Computed values

[r²SCAN] B20 NiSi, (001) slab, 6.8 Å film: density of states N(E) averaged over approximately EF ± 0.2 eV = 0.367 states/eV per atom
[GGA-PBEsol] HfTiSi2 (hafnium titanium silicide) (Pmc21, No. 26), (010) slab, 10.2 Å film: density of states N(E) averaged over approximately EF ± 0.2 eV = 0.686 states/eV per atom
[GGA-PBEsol] hcp Pd, (10-10) slab, 18.8 Å film: density of states N(E) averaged over approximately EF ± 0.2 eV = 2.226 states/eV per atom
[GGA-PBE] NiAl intermetallic (P213, No. 198), (001) slab, 9.3 Å film: density of states N(E) averaged over approximately EF ± 0.2 eV = 0.370 states/eV per atom